Calculated properties

When Re segregated at the Σ3 (112)[1-10] symmetric tilt grain boundary in fcc Cu (Cu substitutional site, 2.5 Å off the boundary plane, 1 solute/0.63 nm²) is calculated with r2SCAN (remark: this method missed its lab check), the solute segregation energy, referenced to a substitutional site in bulk Cu (negative values favour segregation) is 0.08 eV.